When Hf3Si3N8 [C2] is calculated with DFT-PBEsol, the E_f is -1.3 eV per atom.